crystal & symmetry & system & theory & computed band gap [eV] \\
\hline
ScIn3N4 & Pm-3m & -3% biaxial strain in the (001) plane & DFT-HSE06 & 1.31 \\
GeP & - & 2D slab, +1.5% biaxial strain in its plane & DFT-HSE06 & 2.39 \\